Calculated properties

CuPdF₄ (Pc) by DFT (r2SCAN) → nearest neighbours (Cu–F) 1.87 Å, nearest neighbours (Pd–F) 2.15 Å
RbLiNpBr₆ (P3̄1c) by r²SCAN+U → nearest neighbours (Li–Br) 2.77 Å, nearest neighbours (Np–Br) 2.78 Å, nearest neighbours (Rb–Br) 3.45 Å
Cs2OsH7 (C2/c) by DFT (r2SCAN) → nearest neighbours (Os–H) 1.65 Å, nearest neighbours (Cs–H) 2.94 Å
Y₂Ir₃PtAl₄ (P4̄m2) by DFT (r2SCAN) → nearest neighbours (Ir–Al) 2.46 Å, nearest neighbours (Pt–Al) 2.46 Å, nearest neighbours (Y–Ir) 3.18 Å
K₂SrCdSb₂ (Pmc2₁) by r²SCAN+rVV10 → nearest neighbours (Cd–Sb) 2.94 Å, nearest neighbours (Sr–Sb) 3.34 Å, nearest neighbours (K–Sb) 3.36 Å
Chevrel-phase ThMo₆S₈ by DFT (r2SCAN) → nearest neighbours (Mo–S) 2.41 Å, nearest neighbours (Th–S) 2.77 Å
BaAgZn2 (R3m) by DFT (r2SCAN) → nearest neighbours (Zn–Zn) 2.63 Å, nearest neighbours (Ag–Zn) 2.66 Å, nearest neighbours (Ba–Ag) 3.34 Å
Y₆SiS₅ (C2/m) by DFT (r2SCAN) → nearest neighbours (Y–Si) 2.76 Å, nearest neighbours (Y–S) 2.79 Å